Calculated properties

[r2SCAN on HSE06 geometries] m-zirconium oxide, nearest-neighbor Nb_Zr–Vac_O pair, charge state -2, total spin 1/2, O site with CN = 4 (avg. O–Zr 2.21 Å), point group ≈ C1: total niobium spin population = 0.81 electrons, total oxygen spin population = 0.20 electrons, total zirconium spin population = -0.01 electrons